Formula & Symmetry & Method & Worst-axis ρ$_{0λ}$ [×10⁻¹⁶ Ω m²] \\
\hline
Sc$_{4}$NiAu$_{2}$Zn & R$\bar{3}$m, #166 & r2SCAN & 14.0 \\
Fe$_{2}$RhIr$_{3}$ & Cmcm, #63 & r2SCAN & 15.2 \\